DFT results

monoclinic Ag$_{3}$FeNi$_{2}$O$_{6}$ (space group C2/m, monoclinic) was studied in PBE+U, where its cell volume per atom equals 11.5 Å^3/atom.

Within DFT-PBEsol, a 2D sheet of STeW (both in-plane lattice constants changed by -0.5%) (remark: doubtful) is found to have an ionisation energy of 4.36 eV.

Within PBE+D3(BJ), hexagonal MoReS$_{2}$Se$_{2}$ (space group P-6m2, hexagonal) (uniaxially strained by -1% along [1-100]) is found to have a mean lateral strain ε$_{lat}$ of 0.215 %.

Within r2SCAN+D3(BJ), monoclinic Cl$_{6}$Mg$_{2}$Zn (space group C2/m, monoclinic) (under biaxial strain of +1% in the (001) plane) is found to have a calculated E$_{g}$ (direct) of 5.375 eV.